First-principles data

Compound & Space group & Functional & Result \\
\hline
calcium zirconium borate & R$\bar{3}$ & r²SCAN & effective hole mass parallel to the ab plane 1.8 mₑ; c-axis hole mass m$_h$,c 5.7 mₑ \\
Li$_2$AgUBr$_8$ & P$\bar{1}$ & r2SCAN+U & hole effective mass at 20° from the c* axis 1.6 mₑ \\
Rb$_3$K$_2$AuSb$_2$ & R$\bar{3}$m & r2SCAN+rVV10 & effective hole mass parallel to the ab plane 3.2 mₑ; c-axis hole mass m$_h$,c 1.1 mₑ \\
MgMnGaO4 & P4122 & r2SCAN+U & c-axis hole mass m$_h$,c 32 mₑ \\
C$_{10}$H$_{14}$N$_2$O$_4$ & P$\bar{1}$ & r2SCAN+rVV10 & effective mass of holes at 6° to the b-axis 3.2 mₑ; hole eff. mass (a direction) 4.7 mₑ \\
C$_8$H$_{26}$O$_4$Pt$_2$ & P$\bar{1}$ & r2SCAN+rVV10 & effective mass of holes at 17° to the b-axis 24 mₑ; m$_h$ at 16° to the (100) plane normal 47 mₑ \\
LuICl$_2$ & C2/m & r2SCAN+rVV10 & hole effective mass at 2° from the c* axis 3.4 mₑ; effective mass of holes at 2° to the a-axis 12 mₑ; effective mass of holes in the b direction 18 mₑ \\
Rb$_2$AgBrF$_8$ & Immm & r²SCAN & effective mass of holes in the b direction 11 mₑ; hole eff. mass (a direction) 16 mₑ \\
Pb3Al2F12 & P21/c & r²SCAN & effective mass of holes at 3° to the a-axis 16 mₑ; effective mass of holes in the b direction 31 mₑ; hole effective mass at 3° from the c* axis 48 mₑ \\
Rb$_4$TlLa$_3$S$_8$ & R$\bar{3}$m & r2SCAN+rVV10 & effective hole mass parallel to the ab plane 1.6 mₑ; c-axis hole mass m$_h$,c 4.9 mₑ \\
Li5TlO4 & P42/nmc & r²SCAN & effective hole mass parallel to the ab plane 5.1 mₑ; c-axis hole mass m$_h$,c 3.7 mₑ \\
InSnF3 & Cm & r2SCAN+rVV10 & c-axis hole mass m$_h$,c 0.49 mₑ; m$_h$* (⊥ bc plane) 0.60 mₑ; effective mass of holes in the b direction 2.6 mₑ \\
FrKSe$_5$ & Cm & r2SCAN+rVV10 & effective mass of holes in the b direction 0.74 mₑ; m$_h$ at 24° to the (100) plane normal 1.8 mₑ; hole effective mass at 19° from [10$\bar{1}$] 3.7 mₑ \\
Tb$_2$ZrS$_5$ & Pnma & r²SCAN & c-axis hole mass m$_h$,c 0.50 mₑ; effective mass of holes in the b direction 0.78 mₑ; hole eff. mass (a direction) 0.94 mₑ \\
Cs3K2AuAs2 & R-3m & r2SCAN+rVV10 & effective hole mass parallel to the ab plane 2.0 mₑ; c-axis hole mass m$_h$,c 0.91 mₑ \\
MgV$_2$Ir$_3$Sb$_3$ & Cc & r²SCAN & hole effective mass at 8° from the c* axis 0.96 mₑ; effective mass of holes at 8° to the a-axis 4.7 mₑ; effective mass of holes in the b direction 6.6 mₑ \\